When a (20-1) slab of monoclinic BiTeSe (space group #12) (Se termination above Te, from the bulk band edges) is calculated with HSE06, the ionization energy is 5.21 eV.
We ran r2SCAN on a (3-10) slab of triclinic Nd4PdO7 (space group #2) (O termination above O, Nd3Pd2O5 (out of Nd6Pd2O10), Nd, O and O, from the bulk band edges) (remark: 4f levels left out) and found that its ionization energy is 4.62 eV.
When a (100) slab of orthorhombic CrCoSi (space group #62) (Cr termination above Co, from the bulk band edges) is calculated with r2SCAN, the ionization energy is 4.03 eV.
When the (110) surface of BeZnSi2P4 (space group I-4) (ending in ZnSiP2 over BeSiP2, from the bulk band edges) is calculated with HSE06, the ionization energy is 5.91 eV.
We ran r2SCAN on a (100) slab of tetragonal Ba7SrTi8O24 (space group #107) (Ti8O16 termination above Ba7SrO8, from the bulk band edges) and found that its ionization energy is 6.68 eV.
We ran HSE06 on a (102) slab of tetragonal YCuOTe (space group #129) (CuO termination above Te, from the bulk band edges) and found that its ionization energy is 4.57 eV.
When a (11-20) slab of hexagonal La3CuSnS7 (space group #173) (La termination above La and 2 S, from the bulk band edges) is calculated with r2SCAN, the ionization energy is 3.95 eV.
We ran HSE06 on a (001) slab of tetragonal Cu2BeGeTe4 (space group #82) (a half-occupied layer of CuGe termination above 2 Te, from the bulk band edges) and found that its ionization energy is 4.80 eV.
We ran r²SCAN+rVV10 on the (011) surface of SbN2F5 (space group Immm) (ending in F over F and SbF, from the bulk band edges) and found that its ionization energy is 10.91 eV.
We ran HSE06 on a (11-1) slab of monoclinic Zn2Ge2AsP3 (space group #5) (ZnGeAsP termination above ZnGeP2, from the bulk band edges) and found that its ionization energy is 5.60 eV.
We ran r²SCAN+U on the (10-14) surface of MoF3 (space group R-3c) (ending in F over MoF, from the bulk band edges) and found that its ionization energy is 7.49 eV.
We ran r2SCAN on a (10-11) slab of rhombohedral Gd6IrO12 (space group #148) (O termination above O and Gd, from the bulk band edges) and found that its ionization energy is 5.81 eV.
We ran HSE06 on a (0001) slab of hexagonal Rb3Nb2Br9 (space group #194) (Rb termination above 3 Br, from the bulk band edges) and found that its ionization energy is 4.83 eV.
We ran r2SCAN on a (010) slab of monoclinic CsNS2O4F2 (cesium bis(fluorosulfonyl)amide) (space group #14) (O termination above O and SO2, from the bulk band edges) and found that its ionization energy is 8.09 eV.
We ran r²SCAN+U on a (010) slab of groatite (NaCaMn2(HPO4)2(PO4)) (Na termination above a half-occupied layer of H4O4 and 2 O, from the bulk band edges) and found that its ionization energy is 5.66 eV.
We ran r²SCAN+rVV10 on the (11-1) surface of USb2O6 (space group C2/m) (ending in 2 O over O, from the bulk band edges) and found that its ionization energy is 6.28 eV.